[DFT (r2SCAN)] PtHfGe2 (#31): DOS within ~0.2 eV of E_F = 0.343 states/eV per atom
[DFT-PBEsol] Ru3LaSi2 (#191), Ba_La center, site fraction 1/6 (remark: doubtful): substitutional energy = 2.2 eV
[r²SCAN+rVV10] rock-salt TaC(110), film thickness 12.6 Å (remark: doubtful: it includes the strain energy of another functional's geometry): surface energy per unit area = 3.7 J/m^2; vs experimental value: TaC (phase not stated): mean surface energy = 1.29 J/m² (1373 K)
[DFT (r2SCAN)] B2 AlRu (#221), Au_Ru center, site fraction 1/16 (remark: doubtful): DOS within ~0.4 eV of E_F = 0.605 states/eV per atom
[vdW-DF-cx] PbSnS2 (Amm2), neutral Sn-on-S antisite (5-fold site), 24-atom cell: computed energy separation between the highest filled and lowest empty states = 0.000 eV
[DFT-PBEsol] MoWTe4, ultrathin sheet: VBM depth below vacuum = 4.8 eV
[PBE+D3] Ga4TeSe3 (#156), neutral V_Se center (site 3 of 3), pure-element reservoirs, 32-atom supercell (remark: doubtful: it includes the strain energy of another functional's geometry): E_f = 3.0 eV
[DFT-PBE] defect chalcopyrite In2CdSe4 (#82) (remark: doubtful): static ε_r = 11